According to r2SCAN+D3(BJ), Zn3N2 [P-3m1] has an electronic density of states near the Fermi level (within about 0.2 eV) of 0.025 states/eV per atom.